DFT results

When O4SnZr (C2, monoclinic) ((001) in-plane biaxial strain of +1.5%) is calculated with LDA, the theoretical band gap is 2.48 eV. We ran GW (G₀W₀@PBE) on gallium phosphide and found that its theoretical band gap is 2.23 eV. Experiment gives it a band gap of 2.2 eV (p-type).